SnIrBr (P213) by vdW-DF3-opt2 => mass density 9.95 g/cm³, formation energy ΔEcp relative to the most competing phases 322 meV per atom
MnCoSe2 (I-42d) by r²SCAN => mass density 4.92 g/cm³, formation energy ΔEcp relative to the most competing phases 5 meV per atom, E_coh per atom 3.87 eV per atom
AlNi2Li (I4/mmm) by r²SCAN => mass density 5.65 g/cm³, E_coh per atom 3.98 eV per atom, DOS(EF) 0.56 per eV per atom
InNaTe2 (I-42d) by r2SCAN+rVV10 => mass density 4.39 g/cm³, formation energy ΔEcp relative to the most competing phases 23 meV per atom, E_coh per atom 2.90 eV per atom
Li6BN3 (R-3) by r²SCAN => mass density 1.77 g/cm³, E_coh per atom 3.65 eV per atom
Ti2CN (P4/mmm) by r²SCAN => mass density 5.17 g/cm³, formation energy ΔEcp relative to the most competing phases 6 meV per atom, E_coh per atom 6.94 eV per atom, DOS(EF) 0.31 per eV per atom
RbBaGdH6 (Cc) by r²SCAN => mass density 4.49 g/cm³, formation energy ΔEcp relative to the most competing phases 32 meV per atom, E_coh per atom 2.85 eV per atom
VMn3B4 (Pm) by r²SCAN => mass density 6.25 g/cm³, formation energy ΔEcp relative to the most competing phases 51 meV per atom, E_coh per atom 5.42 eV per atom, DOS(EF) 0.48 per eV per atom
Pt2PbO6 (C2/c) by r²SCAN => mass density 9.43 g/cm³, formation energy ΔEcp relative to the most competing phases 74 meV per atom, E_coh per atom 4.13 eV per atom
Zn2AgBS4 (I-4) by r²SCAN => mass density 4.35 g/cm³, formation energy ΔEcp relative to the most competing phases 66 meV per atom
Pt2Ir3La (P6/mmm) by r²SCAN => mass density 16.94 g/cm³, formation energy ΔEcp relative to the most competing phases 36 meV per atom, E_coh per atom 6.67 eV per atom, DOS(EF) 0.74 per eV per atom
TlNbO4 (P2/c) by r²SCAN => mass density 7.79 g/cm³, formation energy ΔEcp relative to the most competing phases -28 meV per atom, E_coh per atom 5.35 eV per atom